Compound & Symmetry & Functional & Result \\
\hline
Ca4SnP & P4/mmm & DFT (r2SCAN) & average QTAIM charge of Ca 1.32 e; average QTAIM charge of Sn -2.83 e; average QTAIM charge of P -2.44 e \\
Pr2Co2Al & Immm & DFT (r2SCAN) & average QTAIM charge of Pr 1.18 e; average QTAIM charge of Co -1.27 e; average QTAIM charge of Al 0.18 e \\